A Sb dopant on a S site (SbS) (next to 1 Cu and 3 Ti) in Cu2Ti3CrS8 (R-3m) (1 in 16) was studied in PBEsol (remark: not the ground state), where its substitutional energy equals 2.61 eV.

Ga substituting for Si in CaAlSi (I41md) (1 in 10) was studied in MS0 (remark: doubtful: it includes the strain energy of another functional's geometry), where its substitutional energy equals -0.04 eV.

A Sn dopant on a Ga site (SnGa) in Ta4ZnGaC2 (P-6m2) (1 in 4) was studied in LDA (remark: doubtful: it includes the strain energy of another functional's geometry), where its substitutional energy equals 0.61 eV.

Within PET-OMat-S (machine-learned potential), a Ti dopant on a Cr site (TiCr) in SrCrNiP2 (I-4m2) (1 in 5) is found to have a substitutional energy of -0.83 eV.

A Hf dopant on a Zr site (HfZr) (site 2 of 2) in LaZr4Se8 (R-3m) (1 in 16) was studied in PBEsol, where its substitutional energy equals 0.14 eV.

A Hg dopant on a Zn site (HgZn) in Pd8Zn2P (P4/mmm) (1 in 8) was studied in vdW-DF3-opt1 (remark: doubtful: it includes the strain energy of another functional's geometry), where its substitutional energy equals 0.67 eV.

Within SCAN+rVV10, a Cl dopant on a Se site (ClSe) (next to 1 Cd, 2 In and 1 Li) in LiCdInSe3 (Cm) (1 in 18) (remark: doubtful: it includes the strain energy of another functional's geometry) is found to have a substitutional energy of 0.40 eV.

Within PBEsol, a Pb dopant on an Al site (PbAl) (site 1 of 2) in D022 titanium trialuminide (1 in 27) is found to have a substitutional energy of 1.41 eV.

Within PET-OMat-S (machine-learned potential), a Mo dopant on a Ti site (MoTi) in Ti2Zn5Sn (Pbam) (1 in 8) is found to have a substitutional energy of 1.05 eV.

Within r²SCAN+SOC, Al substituting for Zn in K2ZnGe2O6 (C2221) (1 in 4) (remark: doubtful: it includes the strain energy of another functional's geometry) is found to have a substitutional energy of -2.05 eV.

In substituting for Si (next to 1 Ge and 3 Si) in Si2GeSn (P2/m) (1 in 16) was studied in WC (remark: doubtful: it includes the strain energy of another functional's geometry), where its substitutional energy equals -0.13 eV.

A B dopant on a Ga site (BGa) in IGZO (R3m) (1 in 4) was studied in HSE06 (remark: doubtful: it includes the strain energy of another functional's geometry), where its substitutional energy equals 1.33 eV.

A K dopant on a Ba site (KBa) in cubic BaMoO3 (1 in 8) was studied in PBEsol (remark: doubtful), where its substitutional energy equals 1.68 eV.

A Bi dopant on a Sn site (BiSn) (site 2 of 2) in MgSn4Se5 (C2/m) (1 in 12) was studied in r2SCAN (remark: doubtful: a reported test of magnetic order or of stability may not show what is said of it), where its substitutional energy equals 0.74 eV.

P substituting for N in Sr4CaB3N6 (Im-3m) (1 in 12) was studied in SevenNet-l3i5 (machine-learned potential), where its substitutional energy equals 1.66 eV.

Within rev-vdW-DF2, a Sr dopant on a Mg site (SrMg) in Mg2RuH4 (Cmcm) (1 in 16) (remark: doubtful: it includes the strain energy of another functional's geometry) is found to have a substitutional energy of 0.07 eV.

Within r2SCAN, a Sn dopant on a Bi site (SnBi) in LiGeBiTe3 (P3m1) (1 in 4) is found to have a substitutional energy of 0.29 eV.

Mo substituting for W in Nb4W2RuCu (R-3m) (1 in 8) was studied in r2SCAN, where its substitutional energy equals -0.28 eV.

Within PBEsol, a vanadium dopant on a Mo site in Zr2MoCu (Fm-3m) (1 in 8) (remark: doubtful) is found to have a substitutional energy of 0.48 eV.

Cu substituting for Zn in MnNi6Zn (P4/mmm) (1 in 4) was studied in PBEsol, where its substitutional energy equals 0.74 eV.

Within r2SCAN, a Sb dopant on an Al site (SbAl) in chalcopyrite copper aluminum sulfide (1 in 8) is found to have a substitutional energy of 3.98 eV.

Within HSE06, As substituting for P in W3P (C2) (1 in 8) is found to have a substitutional energy of 1.60 eV.

Within SevenNet-0 (machine-learned potential), a La dopant on a Sr site (LaSr) (site 3 of 3) in Sr5CaZn6 (C2/m) (1 in 15) is found to have a substitutional energy of -0.37 eV.

Within MACE-MPA-0 (machine-learned potential), La substituting for Ba in BaN6 (P21/m) (1 in 4) is found to have a substitutional energy of -0.07 eV.